Simulation summary

Formula & Space group & Case & Functional & Remark & Result \\
\hline
amorphous MgAl2O4 & - & reaction Mg-O + HF → Mg-F + H-O of one molecule with one Mg-O bond, at one 2.2 Å bond picked as typical, with the attacked Mg bonded to 5 O, and the leaving O to 2 Al and 2 Mg at angles of 90°, 95° and 106° to the bond & r2SCAN+rVV10 & a learned potential made the glass; other bonds change too; the molecule falls apart with no barrier & zero-point energy correction to the reaction energy (relative to the free gas and the empty glass) 0.11 eV \\
HfZrO4 & Pc & N on O's site next to Y on Hf's site, polar orthorhombic phase, Hf and Zr in alternate (001) planes, charge +2, on the O site with 2 Zr at 2.04 to 2.16 Å and 1 Hf at 2.13 Å, atom: Y with 7 O at 2.14 to 2.98 Å, part of the defect & r2SCAN ΔSCF & such values missed their lab check, which had only other elements & Y 3d core-level binding energy shift relative to substitutional Y on the Hf site in charge state -1 0.73 eV; initial-state component of the Y 3d XPS chemical shift, referenced to yttrium substituting for hafnium in the -1 charge state 0.76 eV; final-state contribution to the Y 3d core-level shift relative to Y on the Hf site in charge state -1 -0.03 eV \\